Computed values

the study of adsorption in HSE06 (starting from r2SCAN's structures) gives a Pt$_8$PTe$_7$(001) slab (space group No. 8) a ΔE_H* (HSE06) of -0.23 eV.
the study of adsorption in HSE06 (starting from r2SCAN's structures) predicts that the (100) surface of A15 Mo3Ge (space group Pm-3n) has a ΔE_H* (HSE06) of -0.97 eV, a ΔE_N* (HSE06) of -1.18 eV and a HSE06 adsorption energy difference ΔE_H* − ΔE_N* of 0.21 eV.
the study of adsorption in HSE06 (starting from r2SCAN's structures) predicts that a chalcopyrite-type BeSiP$_2$(110) slab (slab: large) has a ΔE_H* (HSE06) of -0.33 eV.
the study of adsorption in HSE06 (starting from r2SCAN's structures) gives the (10-10) surface of Hf2AlN MAX phase (space group P63/mmc) a ΔE_H* (HSE06) of -0.79 eV, a ΔE_N* (HSE06) of -2.00 eV and a HSE06 adsorption energy difference ΔE_H* − ΔE_N* of 1.21 eV.
the study of adsorption in HSE06 (starting from r2SCAN's structures) predicts that the (102) surface of ZnGa2SiP4 (space group I-42m) (slab: large) has a ΔE_H* (HSE06) of -0.19 eV.
the study of adsorption in HSE06 (starting from r2SCAN's structures) predicts that an YAgSb$_2$(112) slab (space group No. 129) has a ΔE_H* (HSE06) of 0.00 eV, an energy of adsorption of CO from the Heyd–Scuseria–Ernzerhof (HSE06) functional of -0.58 eV and a difference in adsorption energy (H minus CO) at the HSE06 level of 0.58 eV.
the study of adsorption in HSE06 (starting from r2SCAN's structures) gives the (0001) surface of Nb3Al2C2 (space group P-6m2) a ΔE_H* (HSE06) of -0.38 eV.
the study of adsorption in HSE06 (starting from r2SCAN's structures) predicts that the (210) surface of Ge20Si3 (space group Pm-3n) (slab: large) (remark: at this coverage) has a ΔE_H* (HSE06) of -0.67 eV.
the study of adsorption in HSE06 (starting from r2SCAN's structures) predicts that a HfGe(001) slab (space group No. 11) has a ΔE_H* (HSE06) of -0.07 eV, a ΔE_N* (HSE06) of -0.63 eV and a HSE06 adsorption energy difference ΔE_H* − ΔE_N* of 0.55 eV.
the study of adsorption in HSE06 (starting from r2SCAN's structures) predicts that a MnTi$_2$O$_6$(110) slab (space group No. 136) has a ΔE_H* (HSE06) of -2.75 eV.
the study of adsorption in HSE06 (starting from r2SCAN's structures) gives an ilmenite-type CdGeO$_3$(0001) slab (remark: at this coverage) a ΔE_H* (HSE06) of 0.45 eV.
the study of adsorption in HSE06 (starting from r2SCAN's structures) gives the (01-12) surface of PrCuGeH (space group P-3m1) a ΔE_H* (HSE06) of -0.44 eV, a ΔE_S* (HSE06) of -1.64 eV and a HSE06 adsorption energy difference ΔE_H* − ΔE_S* of 1.20 eV.